According to r2SCAN, Si3O4 (space group No. 2) has an enthalpy of formation of -2.50 eV/atom.
According to optB86b-vdW, K3Cu5Te4 (space group No. 164) has an enthalpy of formation of -0.38 eV/atom.
At the r2SCAN level, Ta2RuAu (space group No. 123) shows an enthalpy of formation of -0.23 eV/atom.
At the r2SCAN+rVV10 level, BiCu4O3 (space group No. 12) (treated as non-magnetic) shows an enthalpy of formation of -0.63 eV/atom.
According to r2SCAN+rVV10, InSbO3 (space group No. 15) has an enthalpy of formation of -1.65 eV/atom.
According to r2SCAN, AlHf3N5 (space group No. 194) has an enthalpy of formation of -1.60 eV/atom.
According to r2SCAN, CaB2TeO6 (space group No. 145) has an enthalpy of formation of -2.37 eV/atom.
According to r2SCAN, Ca3Zn2O5 (space group Pbam) has an enthalpy of formation of -2.52 eV/atom.
At the r2SCAN level, Ti2NiGe2 (space group No. 26) shows an enthalpy of formation of -0.65 eV/atom.
At the r2SCAN+rVV10 level, Ta2WO7 (space group P21/c) shows an enthalpy of formation of -2.82 eV/atom.
At the r2SCAN+U level, TiBO3 (space group No. 15) shows an enthalpy of formation of -2.96 eV/atom.
According to r2SCAN, Tc4Os3Al (space group No. 12) has an enthalpy of formation of -0.15 eV/atom.
According to r2SCAN, Li2Zn3P2H2 (space group No. 156) has an enthalpy of formation of -0.40 eV/atom.
According to r2SCAN+rVV10, RbScS2 (space group No. 166) has an enthalpy of formation of -2.02 eV/atom.
At the r2SCAN level, Li3Te2 (space group No. 5) shows an enthalpy of formation of -1.07 eV/atom.
According to r2SCAN, LaAg5In2 (space group No. 11) has an enthalpy of formation of -0.22 eV/atom.
At the r2SCAN+rVV10 level, Zn3NiS5 (space group No. 187) shows an enthalpy of formation of -0.48 eV/atom.
At the r2SCAN level, Sr2Bi2NiMnGe2O12 (space group No. 9) shows an enthalpy of formation of -1.95 eV/atom.
According to r2SCAN, ZrSi3 (space group No. 63) has an enthalpy of formation of -0.39 eV/atom.
According to r2SCAN+rVV10, Cr2GeTe3 (space group No. 11) has an enthalpy of formation of -0.35 eV/atom.
According to r2SCAN+rVV10, YMg2O2(PO4) (space group No. 5) has an enthalpy of formation of -3.12 eV/atom.
At the r2SCAN level, Ba2Y2S5 (space group No. 63) shows an enthalpy of formation of -2.41 eV/atom.
According to r2SCAN+rVV10, Sn(OH)Br (space group No. 19) has an enthalpy of formation of -1.08 eV/atom.
At the r2SCAN+rVV10 level, wurtzite-kesterite Ag2ZnSiS4 shows an enthalpy of formation of -0.60 eV/atom.
In the lab, BaSe (Fm-3m) shows a formation enthalpy of -89 kcal/mol (298.15 K). At the r2SCAN+rVV10 level, BaSe (space group No. 221) shows an enthalpy of formation of -2.24 eV/atom.
At the r2SCAN level, Ni4SbAs3 (space group No. 63) shows an enthalpy of formation of -0.26 eV/atom.
At the r2SCAN level, Y2CuHfO6 (space group No. 123) shows an enthalpy of formation of -2.94 eV/atom.
According to r2SCAN, SrTiSi4N7 (space group No. 186) has an enthalpy of formation of -1.38 eV/atom.
Measurements on CaMoO3 (Pnma) find a formation enthalpy of -299.4 kcal/mol (298 K). According to r2SCAN+rVV10, CaMoO3 (space group No. 11) has an enthalpy of formation of -2.65 eV/atom.
According to HSE06, W3O5 (space group No. 62) has an enthalpy of formation of -1.71 eV/atom.
At the r2SCAN level, InTaF3 (space group No. 1) shows an enthalpy of formation of -2.46 eV/atom.
According to HSE06, orthorhombic La3Ni2O7 (space group No. 63) has an enthalpy of formation of -2.70 eV/atom.